Simulation summary

[binary-encounter-Bethe (BEB) theory on G0W0 levels//ωB97X-D3(BJ)] gaseous Fe(iPr-amd)2, name: bis(N,N'-diisopropylacetamidinato)iron (remark: not checked against measurements): electron-impact ionization rate coefficient (Maxwellian electrons, kT = 2 eV) = 2.2e-15 m³/s, electron-impact ionization rate coefficient (Maxwellian electrons, kT = 3 eV) = 1.4e-14 m³/s, electron-impact ionization rate coefficient (Maxwellian electrons, kT = 5 eV) = 8.4e-14 m³/s, electron-impact ionization rate coefficient (Maxwellian electrons, kT = 10 eV) = 4.2e-13 m³/s
[PBEsol on r2SCAN geometries] hexagonal tungsten carbide in No. 187, Cr diffusion via vacancies, substituting for W, as a complex with a vacant W site (remark: not checked against measurements; activation energies built on it missed their lab check): migration barrier (within the (001) plane) = 3.94 eV, upper bound on the migration barrier (in all three dimensions) = 4.25 eV, top of the highest hop in which the guest moves (above the lowest guest-vacancy pair) = 3.24 eV
[r2SCAN+rVV10] borosilicate glass with four B to 15 Si (modelled as Si30B8O72), one NH3 molecule, at one cell's lowest site, centred 2.09 Å from the nearest atom of the undisturbed glass, closest contact N to B 1.65 Å, at rest (remark: the glass is a bond-switching model): Bader charge of the molecule = 0.08 e, longest bond length in the molecule = 1.027 Å, largest displacement of an atom of the glass = 0.38 Å, strain energy of the glass = 1.29 eV
[HSE06 on r2SCAN geometries] InAs (space group F-43m) doped with 5.6×10²⁰ cm⁻³ Y occupying 3.12% of the In sublattice, neutral dopants in a periodic supercell, lattice constants fixed at the undoped r2SCAN+rVV10 values, without SOC (remark: not checked against measurements): shift of the valence band edge on doping (aligned at the host's cores) = -0.067 eV, spectral weight kept by the valence band edge = 97 %, share of the valence band edge on Y = 2.2 %, shift of the conduction band edge on doping (aligned at the host's cores) = 0.086 eV, spectral weight kept by the conduction band edge = 94 %, share of the conduction band edge on Y = 0.4 %
[harmonic transition-state theory on rev-vdW-DF2] the reaction CH3CH(CH2)NCHCHNCH(CH3)CH3* → CH3CH(CH3)NCHCHNC(CH2)CH3* + H* on Al-terminated NiAl(100) (remark: this method missed its lab check on barriers): log10 of the forward rate constant in s⁻¹ (200 °C) = 6.6, log10 of the forward rate constant in s⁻¹ (300 °C) = 7.7, log10 of the forward rate constant in s⁻¹ (400 °C) = 8.5, log10 of the backward rate constant in s⁻¹ (300 °C, per site at unit coverages) = 6.5
[r2SCAN+rVV10] clean Nb(110) surface after uptake of 4.3 N atoms/nm², 0.92 nm² supercell: number of broken back bonds in the cell = 0
[ωB97M-V/C-PCM//B3LYP-D4] H₃O⁺-mediated hydrolytic cleavage of the Si–Si bond in the silicon model cluster SiH₂F-SiH₃ in aqueous acid, microsolvated by 3 extra waters, 1 mol/L etchant, associative route (remark: this method missed its lab check; probably too high, as the hydronium must stay beside the bond): Gibbs energy barrier at 25 °C (largest rise from the reactants or any minimum reached first) = 176.9 kJ/mol, log10 of the Eyring rate per bond in s⁻¹ (25 °C, 1 mol/L of etchant) = -18.2
[optB88-vdW//rev-vdW-DF2] reaction 5 Mo(C6H6)2(g) + 3 SiH3CH3(g) → Mo5Si3(s) + 21/2 C6H6(g) + 15/2 H2(g) (remark: this method missed its lab check, putting depositions too far uphill): electronic reaction energy = -8.46 eV, reaction free energy with each gas at 1 bar (200 °C) = -15.23 eV, reaction free energy with each gas at 1 bar (300 °C) = -16.50 eV, reaction free energy with each gas at 1 bar (400 °C) = -17.78 eV
[rev-vdW-DF2] hydroxylated α-Al₂O₃(0001) surface with 15.3 bridging OH groups per nm², band of the bend of CH bonded to two C and Ru (mixed with the C-C stretch of CH bonded to two C and Ru; the highest in wavenumber of 5 such; 2 modes per cell) at the reacting site after the step O-H* + RuCp2 → O-Ru(C5H5)* + CpH, 1.4 nm² surface cell (remark: not checked against measurements; the product may have lower forms): infrared intensity (per cell, field normal to the surface) = 0.1 km/mol
[r2SCAN+rVV10//rev-vdW-DF2] step Rh(C8H12)* + O* → Rh* + cyclo-CH(O)CH₂CH₂CHCHCH₂CH₂CH* on Rh(100), cod: 1,5-cyclooctadiene (remark: this method puts whole depositions too far uphill): reaction energy (each species adsorbed separately) = 0.55 eV
[HSE] tetragonal (P42/nmc) ZrO2 with Ca on 6.25% of the cation sites and Mo on 6.25% of the cation sites, stress-free, one quasi-random Zr28Ca2Mo2O64 cell (remark: the same calculation in r2SCAN+rVV10 missed its lab check; the tetragonal cell is distorted, and is tetragonal only on average): mean static permittivity (at fixed strain) = 36.4, lowest principal static permittivity (at fixed strain) = 24.5, middle principal static permittivity (at fixed strain) = 38.7, highest principal static permittivity (at fixed strain) = 45.9
[rev-vdW-DF2] H-terminated Si(100)-(2×1) (one H per dimer atom), band of the symmetric C-H stretch of CH3 bonded to C (mixed with the antisymmetric C-H stretch of CH3 bonded to O; 2 modes per cell) at the reacting site after the step Si-H* + Hf(MeCp)2Me(OMe) → Si-Hf(MeCp)2(OMe)* + CH4, 1.2 nm² surface cell (remark: the product may have lower forms): harmonic wavenumber (intensity-weighted mean) = 2934 cm-1